| crystal | space group | system | method | energy relative to the R3m structure [meV/atom] |
|---|---|---|---|---|
| 2H-SiC | P63mc, hexagonal | started as wurtzite | PET-MAD-S 1.6 (machine-learned potential) | 9.90 |